compound  space group  system  functional  remark  E_form [eV]
cubic Ba2ZrTiO6  Fm-3m, #225  neutral native Ti interstitial (Ti_i), 30-atom cell, from the pure elements  DFT-PBEsol  doubtful  4.49
trigonal FeCoAl  P3m1, #156  neutral vacant Fe site (Va_Fe) (8-fold site), 36-atom cell, from the pure elements  r2SCAN+rVV10  -  1.89
orthorhombic Mo3VS4Te4  Imm2, #44  neutral vacant S site (Va_S) (next to 2 Mo and 1 V), 24-atom cell, from the pure elements  PET-MAD-S 1.6 (machine-learned potential)  doubtful: it includes the strain energy of another functional's geometry  3.10
orthorhombic HfNiP  Pnma, #62  neutral vacant P site (Va_P), 24-atom cell, from the pure elements  r2SCAN+rVV10  -  3.63
rhombohedral K4CdBr6  R-3c, #167  neutral vacant Br site (Va_Br), 44-atom cell, from the pure elements  DFT (r2SCAN)  -  3.48
tetragonal CaIn6Sn  P4/mmm, #123  neutral vacant Ca site (Va_Ca), 32-atom cell, from the pure elements  DFT (r2SCAN)  -  1.82
tetragonal Mg2Sc2Au2AgZn  P-4m2, #115  neutral vacant Au site (Va_Au) (site 2 of 2), 32-atom cell, from the pure elements  r2SCAN+SOC  doubtful: it includes the strain energy of another functional's geometry  2.44
cubic K2NaCrH6  Fm-3m, #225  neutral vacant H site (Va_H), 30-atom cell, from the pure elements  DFT-PBEsol  -  1.01
TaPdNiTe3  -  neutral Pd antisite on the Ni site (Pd_Ni) in a sheet, 36-atom cell, from the pure elements  DFT (r2SCAN)  doubtful: it includes the strain energy of another functional's geometry  0.23
cubic Zr6PtIn  Pm-3, #200  neutral vacant Pt site (Va_Pt), 32-atom cell, from the pure elements  OFR2  doubtful: it includes the strain energy of another functional's geometry  4.74
tetragonal NbMoPt14  P4/mmm, #123  neutral vacant Pt site (Va_Pt) (site 3 of 5), 32-atom cell, from the pure elements  hybrid DFT (HSE06)  doubtful: it includes the strain energy of another functional's geometry  2.38
rhombohedral Ba3Cu3Si2  R-3m, #166  neutral Cu antisite on the Si site (Cu_Si), 32-atom cell, from the pure elements  DFT-PBEsol  -  1.81